Calculated properties

Compound, System, Theory, Remark, ¹⁷O QCC (C_Q) [MHz]
a-InGaZnO4 obtained at a quenching rate of 270 K ps⁻¹, "O atom (bonded to 1 In and 2 Zn at 1.89 to 2.07 Å), sample 7, generated by quenching, no defect introduced", HSE06 on r2SCAN geometries, such values missed their lab check; a learned potential made the glass, 3.98